Computed values

[DFT-r2SCAN] V6SiC4 (Cmcm): mean Bader effective charge QB of V = 1.32 e, mean Bader effective charge QB of Si = -1.18 e, mean Bader effective charge QB of C = -1.69 e
[r2SCAN+rVV10] Y2ScSb2 (No. 127): magnetization = 0.080 T, P(EF) = 67 %